Simulation summary

crystal	symmetry	case	experiment	theory	remark	result
lead metagermanate (PbGeO3)	Pmmn	-	PbGeO3 (phase not stated): refractive index = 2.042 (mean index)	rev-vdW-DF2	-	frequency of the lowest Γ-point optical mode (negative values denote imaginary frequencies) -169.2 cm^-1; energy at which optical absorption first reaches 10 per micrometre 3.280 eV; reflectivity at 589 nm 19.87 %; real refractive index (589 nm) 2.608; Im(ñ) at 589 nm 0.000; real refractive index (193 nm) 2.266
niobium trisulfide-I	-	+3% shear strain between [100] and [010]	-	rev-vdW-DF2	-	total energy per atom referenced to zero strain 1.712 meV per atom; stress in shear 0.962 GPa
Al2 Cu1 Ni1 Ru2	P4mm	-1% uniaxial strain along [100]	-	r²SCAN	-	cell volume per atom 12.6 Å3/atom
Au4 Cu3 Fe1	Pmmm	-	-	HISS	doubtful: it relaxed to a cell whose proportions differ from the given one's by over 8%	electronic DOS in a window of about ±0.2 eV centered on the Fermi energy 0.228 states/eV per atom; spin polarisation in the vicinity of the Fermi level 0.81 %; maximum local spin moment 3.485 Bohr magnetons
Cu1 Pd1 Ti4	P4/mmm	on the lattice of Zr4PdCu	-	SevenNet-l3i5 (machine-learned potential)	-	K0 38 GPa
Al1 Ga1 N4 Sc2	Pm	at 10 GPa	-	r²SCAN	-	hole effective mass mh* harmonically averaged over directions 0.463 m_0
Br1 La1 O2 Sr1	I4mm	-	-	SevenNet-l3i5+D3(BJ) (machine-learned potential)	without LO-TO splitting	ω_max(Γ) 424 cm^-1
wolframite-type gallium tantalate	P2/c	+3% biaxial strain in the (001) plane, other dimensions held	-	PBEsol	-	electron effective mass m* 0.91 m_0